Simulation summary

Mg on Ga's site next to P on N's site in wurtzite GaN (P63mc) (charge 0, spin 1/2, about C3v symmetry, nucleus: N with 4 Ga at 1.95 to 1.96 Å, 3.26 Å from the atom with the most spin, mean of 3 alike) was studied in PBEsol on HSE06 geometries, where its isotropic part of the nitrogen-14 hyperfine tensor equals 3.93 MHz, its ¹⁴N anisotropic hyperfine constant b (A∥ = a + 2b) equals 2.48 MHz, its e²Qq/h (¹⁴N) equals 0.37 MHz and its integrated spin magnetization in the atom's Voronoi volume equals 0.048 electrons.
F on O's site next to N on O's site in θ-Al2O3 (C2/m) (charge +1, spin 1/2, on the O site with 3 Al at a mean 1.83 Å and the O site with 3 Al at a mean 1.79 Å, about C1 symmetry, nucleus: N with 3 Al at 1.83 to 1.88 Å, part of the defect and with the most spin) was studied in HSE06 hybrid DFT, where its isotropic part of the nitrogen-14 hyperfine tensor equals 24.1 MHz, its ¹⁴N anisotropic hyperfine constant b (A∥ = a + 2b) equals 40.0 MHz, its e²Qq/h (¹⁴N) equals 5.55 MHz, its quadrupolar asymmetry parameter ηQ equals 0.13, its integrated spin magnetization in the atom's Voronoi volume equals 0.853 electrons and its s-projected spin magnetization within the atom's PAW sphere equals 0.020 electrons.
Within PBEsol on HSE06 geometries, a Li–Zn defect pair (Li_Al–Zn_Al) in wurtzite AlN (#186) (charge 0, spin 3/2, about Cs symmetry, nucleus: N with 2 Al at 1.86 Å, 1 Li at 1.96 Å and 1 Zn at 2.04 Å, 3.46 Å from the atom with the most spin) is found to have an isotropic part of the nitrogen-14 hyperfine tensor of 4.40 MHz, a ¹⁴N anisotropic hyperfine constant b (A∥ = a + 2b) of 7.08 MHz, an e²Qq/h (¹⁴N) of 3.52 MHz and an integrated spin magnetization in the atom's Voronoi volume of 0.597 electrons.
Within r2SCAN on HSE06 geometries, a Mg–vacancy defect pair (Mg_B–Va_B) in BN (#216) (charge -1, spin 1/2, about C1 symmetry, nucleus: N with 4 B at 1.55 to 1.58 Å, 2.42 Å from the atom with the most spin) (remark: the ground state is unsure; in a test radical the isotropic part was over 25% off the all-electron value) is found to have an isotropic part of the nitrogen-14 hyperfine tensor of 6.98 MHz and a ¹⁴N anisotropic hyperfine constant b (A∥ = a + 2b) of 2.40 MHz.
Within HSE06 hybrid DFT, interstitial Rh in beta-Si3N4 (P63/m) (charge +2, spin 1/2, about Ci symmetry, nucleus: N with 3 Si at 1.78 to 1.80 Å and 1 Rh at 2.29 Å, 2.29 Å from the atom with the most spin, mean of 2 alike, the lower in isotropic coupling's size of 2 such) is found to have an isotropic part of the nitrogen-14 hyperfine tensor of 3.07 MHz, a ¹⁴N anisotropic hyperfine constant b (A∥ = a + 2b) of 0.52 MHz, an integrated spin magnetization in the atom's Voronoi volume of 0.004 electrons, a s-projected spin magnetization within the atom's PAW sphere of 0.001 electrons and a local p-channel spin population (PAW-sphere projection) of 0.002 electrons.
A Ge–N defect pair (Ge_La–N_O) in hexagonal La2O3 (charge +1, spin 1/2, on the O site with 4 La at a mean 2.39 Å, about C1 symmetry, nucleus: N with 1 Ge at 1.83 Å and 4 La at 2.61 to 3.26 Å, part of the defect and with the most spin) was studied in r2SCAN on HSE06 geometries (remark: this charge is never the stable one; in a test radical the isotropic part was over 25% off the all-electron value), where its isotropic part of the nitrogen-14 hyperfine tensor equals 46.8 MHz and its ¹⁴N anisotropic hyperfine constant b (A∥ = a + 2b) equals 35.7 MHz.
Within HSE06 hybrid DFT, a N–N defect pair (N_O–N_O) in alpha-quartz GeO2 (charge -1, spin 1/2, about C1 symmetry, nucleus: N with 2 Ge at 1.81 Å, part of the defect and with the most spin) (remark: this charge is never the stable one) is found to have an isotropic part of the nitrogen-14 hyperfine tensor of 27.0 MHz, a ¹⁴N anisotropic hyperfine constant b (A∥ = a + 2b) of 39.6 MHz, an e²Qq/h (¹⁴N) of -3.90 MHz, a quadrupolar asymmetry parameter ηQ of 0.89, an integrated spin magnetization in the atom's Voronoi volume of 0.852 electrons and a s-projected spin magnetization within the atom's PAW sphere of 0.020 electrons.
A Ni dopant on a Si site (Ni_Si) in sinoite (Si2N2O) (charge +1, spin 5/2, about C1 symmetry, nucleus: N with 2 Si at 1.75 Å and 1 Ni at 1.89 Å, 1.89 Å from the atom with the most spin, mean of 2 alike) was studied in DD-PBE0 on HSE06 geometries, where its isotropic part of the nitrogen-14 hyperfine tensor equals 12.6 MHz, its ¹⁴N anisotropic hyperfine constant b (A∥ = a + 2b) equals 6.14 MHz, its e²Qq/h (¹⁴N) equals 3.71 MHz and its integrated spin magnetization in the atom's Voronoi volume equals 0.808 electrons.
N on Ge's site next to a vacancy of Ge in diamond-cubic Ge (Fd-3m) (at the measured lattice, charge 0, spin 1/2, about Cs symmetry, nucleus: N with 3 Ge at 1.94 to 1.95 Å, part of the defect, 4.35 Å from the atom with the most spin) was studied in DD-PBE0 on HSE06 geometries (remark: probably depends on the cell's size; sensitive to the k-mesh), where its isotropic part of the nitrogen-14 hyperfine tensor equals 0.07 MHz, its ¹⁴N anisotropic hyperfine constant b (A∥ = a + 2b) equals 0.13 MHz, its e²Qq/h (¹⁴N) equals -4.20 MHz and its integrated spin magnetization in the atom's Voronoi volume equals 0.004 electrons.
A N–S defect pair (N_P–S_P) in zinc-blende GaP (#216) (charge 0, spin 1/2, about Cs symmetry, nucleus: N with 4 Ga at 2.03 to 2.05 Å, part of the defect, 2.05 Å from the atom with the most spin) was studied in PBEsol on HSE06 geometries (remark: this charge is never the stable one), where its isotropic part of the nitrogen-14 hyperfine tensor equals 128 MHz, its ¹⁴N anisotropic hyperfine constant b (A∥ = a + 2b) equals 1.14 MHz, its e²Qq/h (¹⁴N) equals -0.19 MHz and its integrated spin magnetization in the atom's Voronoi volume equals 0.085 electrons.